Simulation summary

According to DFT-r2SCAN, Ru2CuAl3 (Cmmm) has a lowest optical phonon at the zone centre (negative if imaginary) of 139.9 cm⁻¹.